| crystal | space group | case | method | remark | result |
|---|---|---|---|---|---|
| K2LiInAs2 | Cmce | As vacancy, site 8f at 0 0.1 0.23 | r2SCAN+rVV10 with HSE06 band edges | further charges may be stable | (0/1+) level relative to the valence band maximum 1.04 eV; (0/1+) level's depth below the conduction band minimum 0.37 eV; (1-/0) level relative to the valence band maximum 1.24 eV; (1-/0) level's depth below the conduction band minimum 0.17 eV |
| 4H-silicon carbide | - | La_Si, Wyck. 2a, frac. coords. 0 0 0 | DD-RSH-CAM | - | (1+/2+) level relative to the valence band maximum 0.44 eV; (1+/2+) level's depth below the conduction band minimum 2.92 eV; (0/1+) level relative to the valence band maximum 0.71 eV; (0/1+) level's depth below the conduction band minimum 2.65 eV; (1-/0) level relative to the valence band maximum 1.28 eV; (1-/0) level's depth below the conduction band minimum 2.07 eV |